{"compound": "Hg4SSeTe2", "space_group": "P-42m", "system": "on the lattice of Cd4SSeTe2", "method": "r²SCAN", "theoretical band gap [eV]": 0.00}